Calculated properties

With r²SCAN+SOC, we obtain for the rhombohedral GeSi₆C(112̄0) surface in R3m, no. 160 (9.2 Å film) an electronic DOS in a window of about ±0.2 eV centered on the Fermi energy of 0.228 states/eV per atom.

Calculations on the hexagonal Pt₂SnBi(112̄0) surface in P6̄m2, no. 187 (4.2 Å film) with DFT (PBEsol) (remark: doubtful) yield an electronic DOS in a window of about ±0.2 eV centered on the Fermi energy of 0.307 states/eV per atom.